Computed values

[r2SCAN+rVV10] NiSeBr [C2/m]: average distance from the Ni site to its 4 nearest neighbors = 2.325 angstrom
[r2SCAN+D3(BJ)] ZrPdSi [Pnma], +3% biaxial strain in the (001) plane: atomic volume = 17 Å3/atom
[DFT-LDA] VMn₂Si [P4/mmm]: electronic density of states near the Fermi level (within about 0.2 eV) = 0.952 states/eV per atom, average Fermi velocity = 2.391 10⁵ m/s, spin polarization near the Fermi level = -11.87 %, maximum atom-resolved spin moment = 0.185 μB
[hybrid DFT (HSE06)] Chevrel-phase Mo₃S₄, +1.5% shear strain between [11-20] and [0001]: theoretical electronic band gap = 0.0 eV [lab value: unstrained Mo3S4 (Mo6PbS8 type, R-3): band gap 0 eV (a metal, no gap)]
[MACE-MPA-0 (machine-learned potential)] W2Ru5Ir [Amm2]: modulus of rigidity (Hill average) = 184.0 GPa, Hill-averaged Young's modulus = 473.6 GPa, isotropic Poisson ratio (VRH) = 0.287, polycrystalline longitudinal elastic wave velocity vl = 6.363 km/s, vt (polycrystal) = 3.480 km/s, Debye temperature ΘD from the average sound velocity = 473.2 K
[SevenNet-l3i5 (machine-learned potential)] Ba₂TaNbO₇ [Amm2] (remark: without LO-TO splitting): top zone-centre optical mode = 827 1/cm
[DFT (r2SCAN)] Ba₄Mo₂SO₇ [C2/m]: length of lattice vector a = 5.897 angstrom, lattice parameter b = 13.63 angstrom, c = 5.883 angstrom, mass density = 6.234 g/cm³, mean nearest-neighbour distance = 2.240 angstrom, angle β between the conventional lattice vectors a and c = 94.47 degrees
[AM05] InNi8CuSn2 [P3m1], on the lattice of PdNi8CuSn2: electronic density of states near the Fermi level (within about 0.4 eV) = 0.826 states/eV per atom
[DFT (r2SCAN)] CoPd7 [Fm-3m], on the lattice of CoFe7: total magnetic moment per atom = 0.5 Bohr magnetons per atom
[DFT (r2SCAN)] hcp Fe, +2.4% shear strain between [11-20] and [1-100]: electronic density of states near the Fermi level (within about 0.2 eV) = 1.145 states/eV per atom, average Fermi velocity = 3.743 10⁵ m/s, elastic strain energy = 3.678 meV per atom, τ = 4.908 GPa
[DFT (PBEsol)] LaMnNP [P4/nmm], spins alternating (110) planes: theoretical electronic band gap = 0.0 eV
[PET-OMat-S (machine-learned potential)] CdGaSbSe [R3m]: modulus of rigidity (Hill average) = 20.14 GPa, Hill-averaged Young's modulus = 52.15 GPa, C11 = 72.11 GPa, C12 = 28.38 GPa, C13 = 24.34 GPa, C33 = 83.23 GPa
[DFT (r2SCAN)] YRu₂Zn₃ [P6/mmm]: C33 = 270.9 GPa, C44 = 59.38 GPa, isotropic Poisson ratio (VRH) = 0.343, polycrystalline longitudinal elastic wave velocity vl = 4.936 km/s, vt (polycrystal) = 2.411 km/s, Debye temperature ΘD from the average sound velocity = 317.5 K
[DFT (PBEsol)] Cu₂ZnSnSSe₃ [P1], -1% uniaxial strain along [001]: elastic strain energy = 0.507 meV per atom, uniaxial tensile stress (negative in compression) = -0.717 GPa
[PBEsol+U] vacancy-ordered double perovskite Cs₂PtBr₆ [Fm3̄m]: modulus of rigidity (Hill average) = 6.51 GPa, Hill-averaged Young's modulus = 16.33 GPa, C11 = 17.56 GPa, C12 = 7.85 GPa, C44 = 7.92 GPa
[r2SCAN+D3(BJ)] XeF₂ [Fm3̄m]: mean nearest-neighbour distance = 2.687 angstrom, length of lattice vector a = 6.206 angstrom, shortest Xe nearest-neighbor distance = 2.687 angstrom
[DFT (PBEsol)] Sr₂CaTl₂As₄ [C2/m]: E_f = -0.7 eV per atom
[PET-OMat-S (machine-learned potential)] Pt₃CuZn₄ [Cmcm]: modulus of rigidity (Hill average) = 56.53 GPa, Hill-averaged Young's modulus = 151.3 GPa, isotropic Poisson ratio (VRH) = 0.338, polycrystalline longitudinal elastic wave velocity vl = 4.183 km/s, vt (polycrystal) = 2.069 km/s, Debye temperature ΘD from the average sound velocity = 284.8 K
[DFT (PBEsol)] ZrCo₂As₂ [P3̄m1]: E_f = -0.6 eV per atom
[DFT (r2SCAN)] Na₄ZnAs₂ [R3̄m]: electron band mass = 0.19 m0
[HSE06+D3] alpha-CF4 [C2/c], at 8 GPa: electron band mass = 0.63 m0
[DFT (PBEsol)] Cu₃NbTe₄ [I4̄2m] (remark: without LO-TO splitting): top zone-centre optical mode = 241 1/cm
[r2SCAN+D4] La₄In₅Se₁₃ [Pbam], on the lattice of La4In5S13: electronic density of states near the Fermi level (within about 0.4 eV) = 0.149 states/eV per atom
[DFT (PBEsol)] WN [P63mc]: electronic density of states near the Fermi level (within about 0.2 eV) = 0.688 states/eV per atom, average Fermi velocity = 3.980 10⁵ m/s, modulus of rigidity (Hill average) = 76.11 GPa, Hill-averaged Young's modulus = 211.6 GPa, relative energy vs. the Pnma polymorph = 186.6 meV per atom, isotropic Poisson ratio (VRH) = 0.390 [lab value: WN (phase not stated): Young's modulus 390 GPa (single crystal)]
[hybrid DFT (HSE06)] SnGeTe₄, ultrathin sheet: theoretical electronic band gap = 0.0 eV
[SevenNet-l3i5 (machine-learned potential)] Ta₆W [C2/m], +1.5% biaxial strain in the (010) plane: elastic strain energy = 4.135 meV per atom, mean in-plane normal stress in the tension-positive convention = 2.408 GPa
[hybrid DFT (HSE06)] Ca₆Sc₂O [Fm3̄m]: atomic volume = 31 Å3/atom
[DFT (r2SCAN)] MgBe₃Ge₄P₈ [C2]: hole eff. mass (directional harmonic avg.) = 0.312 m0
[DFT (r2SCAN)] Ta4Mn [I4/m]: electronic density of states near the Fermi level (within about 0.2 eV) = 0.790 states/eV per atom, modulus of rigidity (Hill average) = 68.96 GPa, Hill-averaged Young's modulus = 187.0 GPa, C11 = 298.3 GPa, C12 = 173.8 GPa, C13 = 170.3 GPa
[hybrid DFT (HSE06)] In₄GaP₅ [I4̄]: atomic volume = 24 Å3/atom
[DFT-LDA] Ti₆CoPt [I4/mmm], +2% biaxial strain in the (001) plane (remark: doubtful: the average over energy may be far from the value at the Fermi level itself, and can even change the other way): electronic density of states near the Fermi level (within about 0.2 eV) = 1.311 states/eV per atom
[hybrid DFT (HSE06)] FeTi₂Si₂ [Immm]: atomic volume = 14 Å3/atom